Calculated properties

PBEsol ΔSCF on r²SCAN+rVV10 geometries predicts that a C atom (bonded to H and 2 C, and to Ir of the surface; C-C 1.48 to 1.51 Å, C-surface Ir 2.10 Å; one of 3 alike) of intact adsorbed RuCp2 on bare Ir(111) surface (coverage 0.98 × 10¹⁴ cm⁻²) (remark: not checked against measurements; partly dissociated, with a bond stretched by over 18%; at best metastable, as a reacted form is lower) has an E_B(C 1s) + Φ(adsorbate-free surface) − E_B(C 1s, C bonded to H, 2 C and Ru in RuCp2 gas) of -0.76 eV. rev-vdW-DF2 predicts that an ordered monolayer of the alcohol C8H18O (R-OH → RO* + ½ H2, R = octyl) on clean RuAl(110) surface (grafting density 5.32 molecules/nm², 2 per simulation cell) (remark: r2SCAN+rVV10's magnetism here may be an artefact) has a n(gauche) for the tail bonds of 0 per cell, an average number of bonds between adsorbate and surface, N_b of 3 per molecule, a mean molecule–substrate oxygen–aluminum bond distance of 1.98 Å and a mean molecule–substrate oxygen–ruthenium bond distance of 2.48 Å. DFT (r2SCAN) gives O on N's site with added H near the interface of Al2O3 on GaN(0001) (Al2O3/GaN interface 2, nitrogen-polar (000-1) orientation of the GaN, 6.2 Å into the GaN) (remark: one site in one model; shallow levels aren't counted; the passivant doesn't stay bonded at the defect) a lowest-energy charge state with the Fermi level at the GaN valence band edge of 2 e and a stable charge state for the Fermi level at the GaN conduction band minimum of 0.00 e. rev-vdW-DF2 gives SiH2CH3 adsorbed on Si-terminated C54-TiSi2(111) precovered with 3.7 N(CH3)2 per nm² (1.36 nm² cell) a shortest silicon-silicon bond from adsorbate to surface of 2.32 Å, a shortest Si–Ti bond length between adsorbate and surface of 2.83 Å, a shortest H–Ti bond length between adsorbate and surface of 1.97 Å, a C-H bond length of the adsorbed species of 1.10 Å, a C-Si bond length of the adsorbed species of 1.90 Å and a longest Si-H bond length in the adsorbate of 1.59 Å. LAK on r²SCAN geometries gives a Ga atom (bonded to 4 O; to 5 O without the defect; 3.18 Å from the defect) at an O vacancy holding two H (charge +2; as one H on metal and a hydroxyl; the missing O was bonded to 3 Ga; nearest metals Ga at 1.6 Å, Ga at 2.6 Å, Ga at 3.0 Å, Ga at 3.3 Å and Ga at 3.3 Å) in non-crystalline Ga-Zn oxide of metal composition Ga:Zn = 5:1 (remark: such values missed their lab check; a learned potential made the glass) a nuclear quadrupole coupling constant C_Q of ⁷¹Ga of -19.1 MHz. r²SCAN+rVV10 on rescaled rev-vdW-DF2 geometries predicts that diffusion of subsurface F toward the Cu(111) surface (F coverage 5.9 nm⁻² (3 per cell), least strongly bound atom, lowest-energy site at depth 2.15–4.3 Å → lowest-energy subsurface site at depth ≤ 2.15 Å, others stay on the surface) (remark: not checked against measurements; a host atom moved far off its site; metastable, as a structure with a displaced host atom lies lower; a lower minimum on the inner side makes the barrier from there higher; the saddle leads to a state with a displaced host atom; not the effective barrier, as the route passes a lower minimum that would trap the atom) has an E_TS − E_IS without zero-point energy of 0.00 eV. DFT-PBEsol predicts that cleavage along a (0001) plane decorated with F interstitials in cobalt (Co) (space group P63/mmc) (4.78 F atoms/nm² (1 per 4 primitive surface cells), charge-neutral supercell, cleaved between atomic layers 1.98 Å apart) has a rigid decohesion energy at an opening of 0.25 Å of 0.172 J/m^2, a rigid decohesion energy at an opening of 0.45 Å of 0.423 J/m^2, a rigid decohesion energy at an opening of 0.51 Å of 0.504 J/m^2, a rigid decohesion energy at an opening of 0.65 Å of 0.688 J/m^2, a rigid decohesion energy at an opening of 0.9 Å of 0.991 J/m^2 and a rigid decohesion energy at an opening of 1.4 Å of 1.434 J/m^2. DFT (r2SCAN) predicts that Cr migration by the interstitial mechanism in W (space group Pm-3n) has a Q_Bader(Cr), lowest-energy state of -0.08 e, a magnetic moment of the chromium atom in the minimum-energy configuration of 0 μ_B, a relaxation volume Ω_rel of the lowest-energy state of 16.4 Å3 and a shortest Cr-W distance in the lowest-energy state of 2.24 Å. DD-r²SCAN gives the arsenic–gallium complex (AsSi–GaSi) in alpha-quartz silicon dioxide (lowest-energy configuration for each charge state) (remark: the supercell may bias an open shell's anisotropy; not checked against measurements) a min eig(P_ij), elastic dipole tensor, q = +1, E_F − E_VBM = 0 (positive for expansion) of -3.1 eV, an intermediate principal double-force moment of the defect (elastic dipole, positive = expansive), charge +1, Fermi level at the top of the valence band of 0.9 eV and a maximum principal elastic dipole, charge +1, E_F − E_VBM = 0 (positive for expansion) of 4.2 eV. r²SCAN+rVV10 gives Pca2₁ Hf0.5Zr0.5O2 with 6.25% Al on cation sites and 3.12% Cl on anion sites (0 GPa, one Hf15Zr15Al2O62Cl2 quasirandom supercell, spatially uniform +P to −P switching, cross-plane oxygen motion through Pbcm) (remark: this method missed its lab check; real films switch at far lower fields) an intrinsic coercive field from max. dE/dP along the path, forward switching of 17.0 MV/cm and an intrinsic coercive field from the maximum slope of the switching path, backward of 16.8 MV/cm. binary-encounter-Bethe (BEB) theory on G0W0 levels//ωB97X-D3(BJ) gives gaseous SiMe2(NHMe) (name: dimethyl(methylamido)silicon) (remark: not checked against measurements) a total electron-impact ionization cross section at 50 eV of 15.5 Å², a total electron-impact ionization cross section at 70 eV of 16.1 Å², a total electron-impact ionization cross section at 100 eV of 15.4 Å², a total electron-impact ionization cross section at 200 eV of 11.9 Å², a total electron-impact ionization cross section at 500 eV of 6.82 Å² and a total electron-impact ionization cross section at 1000 eV of 4.10 Å². DFT (r2SCAN) gives the hafnium–hydrogen complex (Hf_Al–H_i) in aluminum nitride (AlN) (lowest-energy configuration for each charge state) (remark: the pair may not be bound; not checked against measurements) a relaxation volume (charge state +2, electron reservoir at the VBM) of 10.4 Å3, a defect relaxation volume in charge state +2 at E_F = E_CBM of 23.9 Å3, a formation energy shift per percent of tensile biaxial (001) strain, q = +2, at E_F = E_V of -56 meV/%, a minimum ∂E_form/∂ε over orientations, uniaxial tension along [100] with lateral relaxation, charge state +2, Fermi level at E_v of -25 meV/% and a strain coefficient of the formation energy (tension positive) for uniaxial loading along [100] with free lateral relaxation, most positive over orientations, charge +2, Fermi level at E_V of -18 meV/%.